{"formula": "Al1 Ga1 In1 O6 Sc1", "sg": "Cm", "xc": "PBE", "average distance between Al and its 4 nearest neighbours [Å]": 1.815, "average distance between Sc and its 4 nearest neighbours [Å]": 2.108}
{"formula": "Al2InGa2P5", "sg": "Imm2", "xc": "PBE", "average distance between Al and its 4 nearest neighbours [Å]": 2.391}